DFT-r2SCAN run on WLiS2 (F-43m) finished: bulk elastic modulus = 103 GPa
DFT-PBE run on TaTi2 (P-3m1) finished: bulk elastic modulus = 135 GPa
DFT-r2SCAN run on RhOsSc2 (Fm-3m) finished: bulk elastic modulus = 163 GPa
DFT-r2SCAN run on Ta2LaLi2O7 (I4/mmm) finished: bulk elastic modulus = 115 GPa
DFT-r2SCAN run on LiGdCl4 (I41/a) finished: bulk elastic modulus = 42 GPa
r²SCAN+rVV10 run on MgBi2Te4 (R-3m) finished: bulk elastic modulus = 32 GPa
r²SCAN+rVV10 run on Ge3O4F4 (Pm) finished: bulk elastic modulus = 49 GPa
DFT-r2SCAN run on elpasolite AlNaRb2F6 finished: bulk elastic modulus = 50 GPa